Task: estimate the CCSD(T)//ωB97X-D3(BJ) result for the gas-phase protolysis BBr3 + H2O2 → BBr2OOH + HBr (remark: the same calculation in ωB97M-V missed its lab check on activation energies; its basis overbinds saddles with such heavy atoms, so the barrier is probably too low).
Answer: activation enthalpy at 298 K (from separated reactants, singlet path) 41.0 kJ/mol

Task: estimate the HSE06 hybrid DFT result for F on C's site next to Sc on Si's site in 4H-SiC [P63mc] (4H polytype, charge -1, spin 1/2, on the hexagonal site of Si and the quasi-cubic site of C, about Cs symmetry, nucleus: Sc with 1 F at 2.02 Å and 3 C at 2.13 to 2.17 Å, part of the defect and with the most spin) (remark: transition-metal guests' couplings missed their lab check).
Answer: isotropic ⁴⁵Sc hyperfine coupling a 18.5 MHz and axial ⁴⁵Sc hyperfine coupling b (A∥ = a + 2b) 24.2 MHz

Task: estimate the rev-vdW-DF2 result for the reaction Mo(NH2)I2* + H* → Mo(NH2)I* + HI* on Mo/N-terminated β-Mo2N(001) (remark: this method missed its lab check; the program warned about an electronic state; no saddle, and the path may rise further).
Answer: energy of the proposed path's top above the separately adsorbed reactants 1.94 eV

Task: estimate the optB88-vdW//rev-vdW-DF2 result for the reaction Ti(N(CH3)2)4* → Ti(N(CH3)2)3* + N(CH3)2* on Si-terminated C54-TiSi2(111) precovered with 7.7 CH3 per nm² (supercell area of 1.82 nm²) (remark: the same calculation in rev-vdW-DF2 missed its lab check on clean surfaces' barriers; the barrier may be too high, as the path starts above the reactants' lowest state; the surface itself rearranges; the layer rearranges into a higher form than its reference, and a lower one may exist).
Answer: energy of the transition state relative to the gas-phase reactant 1.45 eV

Q: What does optB86b-vdW give for a bilayer of boron phosphide on MoSSe (S-Mo-Se from the bottom) sliding from AbA Bc to AbA Ca stacking (registry given bottom first, anions in caps, strained to a shared lattice constant a) (remark: not checked against measurements; sensitive to the choice of valence shells)?
A: The interlayer binding energy (in AbA Bc stacking) is 25.41 meV/Å².

Task: estimate the LAK on r2SCAN geometries result for a Ga atom (bonded to 4 O; 2.33 Å from the defect) at interstitial H (charge -1; as a hydroxyl; nearest metals Ga at 2.3 Å, Ga at 2.4 Å, Ga at 2.6 Å, Ga at 3.0 Å and In at 3.3 Å) in amorphous In-Ga-O with In:Ga = 1:2 (remark: such values missed their lab check; a learned potential made the glass; metals trap two of the electrons, and in HSE06 such forms are almost never as stable as charge +1).
Answer: quadrupole coupling C_Q of ⁷¹Ga -19.0 MHz

Task: estimate the r2SCAN+rVV10 on rev-vdW-DF2 geometries result for an ordered monolayer of the sulfonic acid C6H6O3S (R-SO3H → RSO3* + H*, R = phenyl, H* on a surface anion) on clean MgO(100) surface (3.79 molecules/nm², 2 per cell) (remark: this kind of calculation missed its lab check; such changes were mostly too negative).
Answer: change in work function on coating (the step in the vacuum level, with no band bending) -0.19 eV

Q: What does r2SCAN+rVV10 give for a shorted capacitor of polar (Pca21) Hf0.5Zr0.5O2 (001) between Ti-ended TiB2(0001) electrodes (8 cation planes thick, ordered alloy, AlB2-type TiB2 strained to fit the film, abrupt single-domain model, polarization counted from cubic fluorite, polarized from bottom to top, with one O moved from the film's outermost layer into the electrode at the top interface, one per 79 Å², neutral cell, planes counted from the interface that the polarization points away from) (remark: not checked against measurements)?
A: The out-of-plane polar cation-anion offset in cation plane 2 is 0.25 Å, the out-of-plane polar cation-anion offset in cation plane 3 is 0.26 Å, the out-of-plane polar cation-anion offset in cation plane 4 is 0.27 Å, the out-of-plane polar cation-anion offset in cation plane 5 is 0.26 Å, the out-of-plane polar cation-anion offset in cation plane 6 is 0.26 Å and the out-of-plane polar cation-anion offset in cation plane 7 is 0.14 Å.

Q: What does RPBE on rescaled r2SCAN geometries give for an excess fluorine atom in a-Ti42C17N41 (ensemble average over cells, no zero-point contribution) (remark: not checked against measurements; a site's energy may be too low, if the glass itself settled; a cell of the glass isn't fully settled; the settled glass's own saddles weren't calculated, which makes the barrier unsure; a most stable site has a host atom moved to another place, and a lower one may have been missed; the glass itself settled at a site, which makes this unsure; for H in metallic glasses such barriers are mostly above the measured ones; a learned potential made the glass)?
A: The activation energy of diffusion is 2.48 eV.

Task: estimate the PBE0-D3(BJ) on r2SCAN+rVV10 geometries result for the reaction Al-O + HBr → Al-Br + H-O of one molecule with one Al-O bond in Al3O3N glass (lowest among the bonds of this kind examined) (remark: the same calculation in r2SCAN+rVV10 missed its lab check on reaction energies; a learned potential made the glass; the search is unsure in glasses with a metal).
Answer: reaction energy (from the free gas and the empty glass, negative if favourable) 0.32 eV

Q: What does HSE06 on r2SCAN geometries give for C-doped BP (F-43m, 6.25% of P sites substituted, 2.7×10²¹ cm⁻³) (periodically repeated neutral dopants, lattice constants fixed at the undoped r2SCAN values, no SOC) (remark: this method missed its lab check)?
A: The calculated change in the band gap (undoped host with as many holes in jellium) is -0.044 eV, the optical effective mass (undoped host with as many holes in jellium) is 0.434 m_e and the unscreened plasma energy (undoped host with as many holes in jellium) is 2.92 eV.

Q: What does HSE06 ΔSCF on r2SCAN+rVV10 geometries give for a C atom (in C4H8O; bonded to 3 H and C) of reacted butanal (turned into C5H11O (with CH3 from the slab, on Si)) on amorphous SiO2 with 2.1 OSiMe3 and 2.1 OH per nm² (coverage 0.69 per nm²) (remark: not checked against measurements; one small patch, and a learned potential made the glass; the surface is metastable, as it has a lower form; other products may be lower)?
A: The core-level C 1s binding-energy shift (relative to C bonded to 3 H and C in gaseous butanal) is -1.28 eV.

Task: estimate the CCSD(T)//ωB97X-D3(BJ) result for the electron-induced dipolar dissociation of gaseous TaCl5(NH3) into Cl⁻ and TaCl4(NH3)⁺ (remark: not checked against measurements).
Answer: thermochemical threshold energy at 0 K 6.92 eV

Task: estimate the rev-vdW-DF2 result for the reaction Ir(C2H4)2(Cp)* + H* → Ir(C2H4)2* + CpH* on Ir(211) precovered with 5.5 H per nm² (1.82 nm² cell) (remark: this method missed its lab check on clean surfaces' barriers; an adsorbate's ring lies on the surface, and has nearly left its metal; an earlier saddle may be higher).
Answer: activation barrier from the separately adsorbed reactants 0.66 eV

Q: What does GGA-PBEsol give for a supported Nb_4 cluster on bare m-HfO2(-111) (most stable configuration found, no reaction with the surface) (remark: the same calculation in r2SCAN+rVV10 missed its lab check; rests on an intact structure that is metastable against reacting with the surface)?
A: The binding energy per atom against isolated adatoms (positive if bound) is 2.45 eV and the energy to detach one atom as an isolated adatom is 3.01 eV.

Task: estimate the r2SCAN meta-GGA result for CdSe (cadmium selenide) [F-43m] (pure shear stress on the (111) plane in the [11-2] direction).
Answer: true shear stress (at 1.4% shear strain) 0.15 GPa, true shear stress (at 3.5% shear strain) 0.35 GPa, true shear stress (at 7% shear strain) 0.65 GPa, true shear stress (at 10.5% shear strain) 0.90 GPa, true shear stress (at 14% shear strain) 1.11 GPa and true shear stress (at 17.5% shear strain) 1.27 GPa

Q: What does detailed balance with unit sticking on r2SCAN+rVV10//rev-vdW-DF2 give for AlI surface species on a NiAl(100) slab with aluminum termination (remark: the same calculation in rev-vdW-DF2 missed its lab check on binding energies)?
A: The log10 of the desorption rate constant in s⁻¹ (200 °C) is -16.8, the log10 of the desorption rate constant in s⁻¹ (300 °C) is -11.1 and the log10 of the desorption rate constant in s⁻¹ (400 °C) is -7.1.

Task: estimate the HSE06 hybrid DFT result for a Bi substitutional adjacent to a Se substitutional in diamond cubic silicon (charge 0, spin 1/2, about C3v symmetry, nucleus: Si with 4 Si at 2.36 Å, 4.45 Å from the atom with the most spin, mean of 3 alike) (remark: probably depends on the cell's size; the isotropic part lacks core polarization).
Answer: isotropic ²⁹Si hyperfine coupling a -13.4 MHz and axial ²⁹Si hyperfine coupling b (A∥ = a + 2b) 0.10 MHz

Task: estimate the PBE0-D3(BJ)/SMD//B3LYP-D4 result for Si-C scission of Si(OH)3-CH2F by undissociated HF in water, modelling a low-k film before or after plasma exposure (with 3 extra explicit water molecules and 1 M etchant, via an associative route) (remark: this method missed its lab check).
Answer: Gibbs energy of the reactant complex relative to the separated reactants (25 °C) 11.7 kJ/mol, Gibbs energy of the first transition state relative to the separated reactants (Si-F forms and H transfer, 25 °C) 55.7 kJ/mol, Gibbs energy of the intermediate relative to the separated reactants (adduct, 25 °C) 28.4 kJ/mol, Gibbs energy of the second transition state relative to the separated reactants (Si-C breaks and H transfer, 25 °C) 148.0 kJ/mol and Gibbs energy of the product complex relative to the separated reactants (25 °C) -104.9 kJ/mol

Q: What does GGA-PBEsol give for wurtzite ZnO with S on 2.08% of the anion sites (stress-free, Zn48O47S cell, lowest unconstrained path found for polarization reversal in 48 formula units) (remark: not checked against measurements)?
A: The switching barrier is 56.0 meV per formula unit.

Q: What does DD-RSH-CAM give for a substitutional La impurity at the Al site in ordered Ga0.75Al0.25P [P-43m] (alloy with ordered site occupancies)?
A: The zero phonon line (electron capture at charge +1) is 2.17 eV, the relaxation energy (electron capture at charge +1) is 0.29 eV, the mean phonon energy (electron capture at charge +1) is 18 meV, the lower bound on the Huang Rhys factor (electron capture at charge +1) is 16.3, the classical barrier to nonradiative capture (electron capture at charge +1) is 3.00 eV and the emission peak if radiative (electron capture at charge +1) is 1.88 eV.

Q: What does r2SCAN meta-GGA give for a missing oxygen atom near the interface of o-HfO2(100) on a-Al2O3 (3.9 Å deep in the a-Al2O3 layer measured from interface 2, bonded to 3 Al) (remark: one site in one model; a nearby site is lower; a lower state of another sort isn't counted; includes a wider rearrangement of the stack; not converged with the cell's size; a lower structure may be missing; the same calculation in HSE06 missed its lab check)?
A: The effective correlation energy U (charge +1) is -1.10 eV.

Q: What does PBE0-D3(BJ)/SMD//B3LYP-D4 give for Si-H bond scission in Si(SiH3)F2-H by HF plus H3O⁺ in aqueous solution (model of silicon) (with 3 extra water molecules treated explicitly, 1 mol L⁻¹ preassembled etchant, via an associative pathway) (remark: this method missed its lab check; in ωB97M-V/SMD it lies below a neighboring minimum, so is no barrier from that side)?
A: The Gibbs energy of the first transition state relative to the separated reactants (Si-F forms and H transfer, 25 °C) is 38.1 kJ/mol.

Q: What does LAK on r2SCAN geometries give for a Ga atom (bonded to 4 O; 3.92 Å from the defect) at interstitial H (charge -1; as a hydroxyl; nearest metals Zn at 2.7 Å, In at 2.7 Å, In at 3.1 Å, Zn at 3.2 Å and Ga at 3.3 Å) in amorphous In-Ga-Zn oxide (In:Ga:Zn = 1:4:1) (remark: such values missed their lab check; a learned potential made the glass; metals trap two of the electrons, and in HSE06 such forms are almost never as stable as charge +1)?
A: The quadrupole coupling C_Q of ⁷¹Ga is 12.9 MHz.

Q: What does HSE06 hybrid DFT give for a substitutional F impurity at the O site adjacent to a substitutional Zn impurity at the Ga site in beta-gallia (ground-state structure at each charge state q) (remark: not checked against measurements)?
A: The transition level above valence band (+1/0) is 0.56 eV, the pressure coefficient of the transition level's height above the valence band (+1/0) is -11 meV/GPa and the pressure coefficient of the transition level's depth below the conduction band (+1/0) is 58 meV/GPa.

Q: What does HSE06-D3(BJ) on r2SCAN+rVV10 geometries give for a bilayer of GaSe-type GaInSe2 (Se-Ga-In-Se from the bottom) on ZrSe2 in AbC CaaC stacking (registry given bottom first, anions in caps, strained to a shared lattice constant a) (remark: not checked against measurements; sensitive to the layer spacing, which this method didn't relax)?
A: The energy relative to AbC AbbA stacking is 132.59 meV per unit cell.

Q: What does r2SCAN+rVV10 on rev-vdW-DF2 geometries give for an ordered monolayer of the carboxylic acid C7H5F9O2 (R-COOH → RCOO* + H*, R = 1H,1H,2H,2H-perfluorohexyl, H* on a surface anion) on bare TiO2(110) in the rutile structure (3.49 molecules/nm², 2 per cell) (remark: not checked against measurements; sensitive to the slab's thickness; protons moved, so the layer isn't quite the equation's product)?
A: The reaction energy per molecule (from the uncoated surface and the gas, negative if favourable) is -2.21 eV.

Q: What does HISS give for Cu_i point defect near the interface of a-Al2O3 on a-InGa3Zn2O8 (1.0 Å from interface 2 in a-InGa3Zn2O8, bonded to 4 O for q = +3 and to 2 O for q = +1) (remark: one site in one model; includes a wider rearrangement of the stack; the defect moves or rebonds away from this site; not converged with the cell's size)?
A: The effective correlation energy U (charge +2) is 2.72 eV.

Task: estimate the HSE06 on r2SCAN geometries result for an H on metal at an O vacancy holding two H (charge 0) in amorphous In-Zn-O with In:Zn = 1:3 (remark: such values missed their lab check, which had only other elements; a learned potential made the glass; some sites include a lasting rearrangement of the glass).
Answer: size of the quadrupole coupling C_Q of ²H (mean over 14 sites) 0.062 MHz, size of the quadrupole coupling C_Q of ²H (lowest of 14 sites) 0.031 MHz, size of the quadrupole coupling C_Q of ²H (highest of 14 sites) 0.079 MHz, scatter (1σ) of the size of the quadrupole coupling C_Q of ²H (over 14 sites) 0.014 MHz, size of the quadrupole coupling C_Q of ²H (mean over the 4 sites where it's bonded to 1 In and 1 Zn) 0.069 MHz and size of the quadrupole coupling C_Q of ²H (mean over the 6 sites where it's bonded to 2 Zn) 0.059 MHz

Q: What does RPBE//rev-vdW-DF2 give for the reaction Rh(acac)(cod)* → Rh(CH3C(O)CHC(CH2)O)(cod)* + H* on Rh(211) precovered with 11.2 B per nm² (1.78 nm² cell, acac: acetylacetonate, cod: 1,5-cyclooctadiene) (remark: the surface itself rearranges; the clean surface was searched harder than the layer; it binds differently on the clean surface)?
A: The energy of the transition state less that on the clean surface, both relative to the gas is 0.33 eV.

Task: estimate the r2SCAN on HSE06 geometries result for a substitutional Ga impurity at the Al site adjacent to a substitutional Ga impurity at the Al site in alpha-aluminium oxide [R-3c] (charge -1, spin 1/2, about C1 symmetry, nucleus: Ga with 4 O at 1.98 to 2.27 Å, part of the defect and with the most spin) (remark: this charge is never the stable one).
Answer: quadrupole coupling eQVzz/h of ⁶⁹Ga 21.7 MHz and net spin on the atom (in its Voronoi cell) 0.424 electrons

Task: estimate the r2SCAN meta-GGA result for a substitutional W impurity at the Sc site in cubic scandium(III) oxide [Ia-3] (Wyckoff 8a site, 6-fold coordinated by O, mean neighbour distance 2.12 Å).
Answer: Bader charge of the W atom (defect charge -2) 1.30 e